Calculated properties

crystal & space group & theory & ΔH$_{mix}$ relative to Sr$_{2}$ZnWO$_{6}$ (P21/c) and Ca$_{2}$ZnWO$_{6}$ (P21/c) [meV/atom] \\
\hline
W$_{2}$Zn$_{2}$Ca$_{3}$SrO$_{12}$ & P1 & vdW-DF-C09 & 8.912 \\